Formula; Space group; Case; Method; Remark; Result
KIr4O8; I4/m; +1% uniaxial strain along [001]; PBE; doubtful: the average over energy may be far from the value at the Fermi level itself, and can even change the other way; density of states within about 0.4 eV of the Fermi level 0.541 states/eV per atom
Hf4Mo2CN5; P-3m1, trigonal; -; TPSS; -; density of states within about 0.4 eV of the Fermi level 0.393 states/eV per atom
In3Ga3N4As2; P3m1, trigonal; +1.5% uniaxial strain along [0001]; PBEsol; -; "density of states within about 0.4 eV of the Fermi level 0.184 states/eV per atom; energy relative to the unstrained cell 1.816 meV/atom; uniaxial stress, positive in tension 2.350 GPa"
Mn5Ga3Al2; C2/m, monoclinic; spins ferromagnetic; LDA; -; "density of states within about 0.4 eV of the Fermi level 0.562 states/eV per atom; spin polarisation near the Fermi level -36.44 %; largest spin moment on one atom 2.746 μB"
PbGe2SnTe5; P3m1, trigonal; P3m1 order with 40% unlike pairs; MS2; -; density of states within about 0.4 eV of the Fermi level 0.496 states/eV per atom
VNbO4; P21; no spin; PBE; -; "density of states within about 0.4 eV of the Fermi level 0.754 states/eV per atom; energy relative to the ferromagnetic start 364.8 meV per V atom"
TaNBr; P-3m1, trigonal; +4.5% biaxial strain in the (0001) plane; PBE; -; density of states within about 0.4 eV of the Fermi level 0.546 states/eV per atom
HfNb3O8; Immm, orthorhombic; at 12 GPa; PBE; -; density of states within about 0.4 eV of the Fermi level 0.519 states/eV per atom
MoAsI; Pnma, orthorhombic; at 4 GPa; PBE+D3(BJ); -; density of states within about 0.4 eV of the Fermi level 0.549 states/eV per atom
HfMo2N3; C2/m, monoclinic; C2/m order with 33% unlike pairs; SCAN; -; density of states within about 0.4 eV of the Fermi level 0.346 states/eV per atom
Ta2CN; Imm2, orthorhombic; Imm2 order with 75% unlike pairs; r2SCAN; -; "density of states within about 0.4 eV of the Fermi level 0.482 states/eV per atom; energy relative to the Imm2 order with 62% unlike pairs -6.575 meV/atom"
InB5As2Sb4; P3m1, trigonal; -; LDA; -; density of states within about 0.4 eV of the Fermi level 0.119 states/eV per atom